{"formula": "monoclinic ordered Ta0.5Nb0.5As", "sg": "Pc", "xc": "PBEsol", "Voigt–Reuss–Hill shear modulus [GPa]": 104.8, "Young's modulus (Voigt–Reuss–Hill average) [GPa]": 264.4, "maximum zone-centre vibrational frequency of the computational cell [1/cm]": 295.8, "energy of mixing ΔE_mix (reference states: TaAs and NbAs, both in space group I41md) [meV atom⁻¹]": -1.864, "Poisson's ratio (Voigt–Reuss–Hill average)": 0.261, "longitudinal sound velocity vl (polycrystalline) [km/s]": 5.611}